DFT results

compound; case; theory; remark; average out-of-plane polar cation–anion displacement in the bulk [Å]
(0001) slab of GaN in the wurtzite structure between the NbO₂ faces of shorted SrNbO₃(001) electrodes; 8 cation planes thick, cubic perovskite SrNbO3 strained to fit the film, single domain; r2SCAN+rVV10; not checked against measurements; 0.64
MFM capacitor at V = 0 (film: Pca21 Hf₀.₅Zr₀.₅O₂ (001), both electrodes: TiN (111) with Ti termination); 8 cation planes thick, ordered alloy, rock-salt TiN strained to fit the film, abrupt single-domain model, polarization counted from cubic fluorite, with Pt in place of the metal of the electrode's first plane at its top interface, polarized away from the top interface; r2SCAN+rVV10; "not checked against measurements; the film became distorted at an interface"; 0.29